With r2SCAN, we obtain for an ordered alloy with silicon at a site fraction x = 1/8 on the indium sublattice of InP (#216) (cell formula In7SiP8, SG F-43m, charge 0, tensile axis [111], other σ_ij = 0) a bond distance r_Si–P (bond with the largest elongation, ε_tensile = 0%) of 2.354 angstrom, a bond distance r_Si–P (bond with the largest elongation, ε_tensile = 1%) of 2.363 angstrom, a bond distance r_Si–P (bond with the largest elongation, ε_tensile = 2.5%) of 2.377 angstrom, a bond distance r_Si–P (bond with the largest elongation, ε_tensile = 5%) of 2.416 angstrom, a bond distance r_Si–P (bond with the largest elongation, ε_tensile = 7.5%) of 2.465 angstrom and a bond distance r_Si–P (bond with the largest elongation, ε_tensile = 10%) of 2.534 angstrom.